First-principles data

transition-state theory on ωB97M-V//r2SCAN+rVV10 gives the reaction Ru(tmm)(CO)3 → Ru(tmm)(CO)2* + CO (Ru(tmm)(CO)3 = tricarbonyl(trimethylenemethane)ruthenium) at a full inhibitor layer of butanethiol (bound by BuSH + F* → C4H9S* + HF; 4.2 per nm²), less one molecule per cell, on amorphous HfO₂ with a surface F density of 6.7 nm⁻² (lateral cell area 1.19 nm², under 10 Pa of gas) (remark: not checked against measurements; one patch of a glass that a learned potential made; the slab has a lower form; with estimated vibrations) a Arrhenius activation energy of the reaction from the adsorbed state (250 °C) of 1.73 eV, a log10 of the rate constant of the reaction from the adsorbed state in s⁻¹ (250 °C) of -4.0, a log10 of the reverse rate constant in s⁻¹ (250 °C) of 10.1 and a log10 of the reaction probability per collision (250 °C) of -14.4.
transition-state theory on r2SCAN+rVV10 gives the reaction HfCp2Me2 → Hf(C5H5)2Me* + Me* (HfCp2Me2 = bis(cyclopentadienyl)dimethylhafnium) at a full inhibitor layer of aniline (bound by aniline → C6H6N* + ½ H2; 2.7 per nm²), less one molecule per cell, on pristine W(110) (lateral cell area 1.48 nm², under 10 Pa of gas) (remark: not checked against measurements; a lower path may exist; the product can fall back, so it assumes a further step that takes 1 s; with estimated vibrations) a log10 of the net rate per site in s⁻¹, ignoring competing reactions (150 °C) of -4.0, a log10 of the net rate per site in s⁻¹, ignoring competing reactions (250 °C) of -6.4 and a log10 of the net rate per site in s⁻¹, ignoring competing reactions (350 °C) of -8.0.